Calculated properties

According to LDA, InGaP2 (P3m1) (+1.6% uniaxial strain along [0001]) has an energy relative to the unstrained cell of 2.589 meV/atom and a uniaxial stress, positive in tension of 2.401 GPa.

According to PBEsol, orthorhombic Ca2In2O5 (Pmm2, no. 25) has a lowest optical phonon at the zone centre (negative if imaginary) of 78.34 cm⁻¹.

According to r2SCAN+rVV10, monoclinic HfGeSi4N8 (Pm, no. 6) has a calculated band gap of 3.3 eV.

According to rSCAN, rock-salt AgCl (Fm-3m) (-0.75% uniaxial strain along [110]) (remark: doubtful) has a hole mass (harmonic mean over directions) of 0.662 m_e.

According to PBEsol, rhombohedral Al2Se3 (R3, no. 146) has a density of 3.970 g/cm³, a mean distance to the nearest neighbour of 2.355 Å, a lattice constant a of 6.646 Å, a lattice constant c of 19.08 Å and a mean distance from the Se site to its first shell of neighbours of 2.435 Å. As measured, Al2Se3 (defect wurtzite, P63mc) has a density of 3.91 g/cm³.

According to PET-OMAD-S (machine-learned potential), monoclinic ZrTiSiGe (Pm, no. 6) (biaxial ε_∥ = +1.5%, (001) plane) has an energy relative to the unstrained cell of 5.302 meV/atom and a mean in-plane stress, positive in tension of 3.321 GPa.

According to MACE-MPA-0 (machine-learned potential), tetragonal TaSbS5 (I4mm, no. 107) has a lowest optical phonon at the zone centre (negative if imaginary) of -75.07 cm⁻¹.

At the rev-vdW-DF2 level, orthorhombic ordered PbS0.25Se0.75 (Pmm2, no. 25) shows a calculated band gap of 0.3 eV.